DFT results

Within linear response in r²SCAN, rhombohedral B12 Mo2 Nb3 [#166] (spin-orbit: if heavy) is found to have an electron-phonon coupling constant λ of 0.55.